We ran DFT-PBEsol on Y3In3Se2S4 (P1) and found that its formation energy per atom is -1.37 eV atom⁻¹.
When a (101)-oriented PtRu₂Sc₃ surface (#123) (t_film = 12.2 Å) is calculated with r²SCAN+SOC, the vacuum work function is 3.35 eV.
We ran DFT-r2SCAN on a neutral In-on-Ga antisite in InGaBP3 (Imm2) (30-atom cell, from the pure elements) and found that its ΔE_f is 0.85 eV.
We ran evGW0@r²SCAN on rutile germanium dioxide and found that its calculated largest gap near E_F is 4.550 eV and its calculated E_gap (HOMO-LUMO) is 4.550 eV. Experiment gives it a band gap of 4.68 eV (rutile).
We ran DFT-HSE06 on the (110) surface of CuMoO4 (Cmcm) (14.4 Å film) and found that its max. atomic spin moment m_s is 0.995 μB.
When a two-dimensional crystal of InYSe₃ (#160) (1L nanosheet) is calculated with r²SCAN+D3(BJ), the cleavage energy E_cl is 0.40 J m⁻².
When ordered Sr₀.₅Ca₀.₅Mg₂O₃ (#12) is calculated with mBEEF, the calculated E_g is 4.28 eV.
When ordered Zr₀.₇₅Ti₀.₂₅SSe (#8) is calculated with r²SCAN+D3(BJ), the average volume per atom is 23.5 Å³ per atom.
We ran GFN1-xTB (tight binding) on Si3Ge (Fmm2) and found that its average volume per atom is 23.7 Å³ per atom.
When Ni₆Pt₂CoFe₃ (#6) is calculated with r²SCAN+rVV10 (remark: doubtful: it includes the strain energy of another functional's geometry), the formation energy per atom is -0.14 eV atom⁻¹.
We ran DFT-r2SCAN on the (001) surface of lacunar spinel V4GaSe8 (F-43m) (10.0 Å film) and found that its magnetic moment is 0.54 μB per atom.
When a neutral Bi vacancy in Li4SrBi2 (R-3m) (49-atom cell) is calculated with TM (remark: doubtful), the calculated largest gap near E_F is 0.593 eV.
We ran DFT-r2SCAN on In₄MnCaS₈ (#160) (remark: not the ground state) and found that its length of lattice vector a is 7.787 Å and its unit cell dimension c is 18.87 Å.
When Fe2Ge (I4/mmm) is calculated with MACE-MPA-0 (machine-learned potential) (remark: without LO-TO splitting), the highest optical phonon frequency at Γ is 251 1/cm.
We ran DFT-PBEsol on AgK₄Cl₅ (#79) and found that its average volume per atom is 28.2 Å³ per atom.
We ran r²SCAN+SOC on the (11-20) surface of AlNbCN (P3m1) (9.7 Å film) and found that its vacuum work function is 3.64 eV.
We ran DFT-r2SCAN on a (100)-oriented Zr₂MgAs₂ surface (#127) (t_film = 14.6 Å) and found that its average DOS within approximately ±0.2 eV of the Fermi level is 0.756 states/eV per atom.
We ran SevenNet-l3i5 (machine-learned potential) on the (10-10) surface of Ba2Mg6Sn3 (P-62m) (7.6 Å film) and found that its E_surf is 0.44 J m⁻².
We ran SevenNet-0 (machine-learned potential) on NbTiZrN₃ (#15) and found that its G_Hill is 91.10 GPa, its Young's modulus E in the Hill approximation is 246.4 GPa, its Poisson's ratio (Hill) is 0.352, its aggregate compressional wave velocity V_P is 7.631 km/s, its isotropic aggregate V_S is 3.644 km/s and its θ_D^el is 547.8 K.
We ran mBJ on a neutral Li vacancy (site 2 of 2) in CrLi₅Cl₈ (#65) (28-atom supercell) and found that its calculated largest gap near E_F is 2.732 eV and its calculated E_gap (HOMO-LUMO) is 0.000 eV.
We ran DFT-HSE06 on the (010) surface of PtNi5Al6 (Cmmm) (6.2 Å film) and found that its vacuum work function is 4.82 eV.
We ran DFT-r2SCAN on a (0001)-oriented Ga₃Ag₃Mg surface (#148) (t_film = 10.4 Å) (remark: doubtful) and found that its average DOS within approximately ±0.2 eV of the Fermi level is 0.314 states/eV per atom.
We ran DFT-r2SCAN on Bi substituting for Sc (site 1 of 3) in Y3Sc5S8 (R-3m) (1 in 10) and found that its average DOS within approximately ±0.4 eV of the Fermi level is 0.428 states/eV per atom.
We ran optPBE-vdW on Y2MnAsO8 (I-4m2) and found that its max. atomic spin moment m_s is 1.531 μB.
When Ti2PdS6 (P-1) is calculated with MS-B86bl (remark: doubtful), the directionally averaged hole effective mass (harmonic mean) is 1.059 m0.
We ran DFT-r2SCAN on Pb incorporated on the Sb sublattice in Ti₆CSb (#148) (1 out of 4) and found that its length of lattice vector a is 8.019 Å, its unit cell dimension c is 7.035 Å, its average bond length at the dopant site (12 nearest neighbors) is 2.971 Å and its volume change per atom is 0.568 %.
We ran DFT-PBEsol on the (10-11) surface of Mo6Ni7 (R-3m) (12.1 Å film) and found that its average DOS within approximately ±0.2 eV of the Fermi level is 1.296 states/eV per atom.
When Cd incorporated on the Sn sublattice in CZTS (#82) (1 out of 4) is calculated with TM (remark: doubtful: it includes the strain energy of another functional's geometry), the substitutional energy is 0.68 eV.
When ordered Hg₀.₂Zn₀.₈S₀.₄Te₀.₆ (#8) is calculated with DFT-r2SCAN, the conduction-band effective mass is 0.11 m0.
We ran r²SCAN+rVV10 on the neutral Cu interstitial in ordered Sn₀.₅Ge₀.₅ (#115) (32-atom supercell) and found that its average DOS within approximately ±0.4 eV of the Fermi level is 0.133 states/eV per atom.
We ran DFT (LDA) on a (100)-oriented K₂HOBr surface (#11) (t_film = 12.6 Å) and found that its electron affinity is 1.52 eV.
We ran DFT-HSE06 on S substituting for Se (3-fold site) in AgSe3I (Pmna) (1 in 24) and found that its calculated largest gap near E_F is 2.503 eV and its calculated E_gap (HOMO-LUMO) is 2.503 eV.